| Formula | Symmetry | Functional | Formation enthalpy [eV atom⁻¹] |
|---|---|---|---|
| fluorite-type rhodium dihydride | - | r²SCAN | 0.00 |
| KMgBi | P4/nmm, no. 129 | r2SCAN+rVV10 | -0.62 |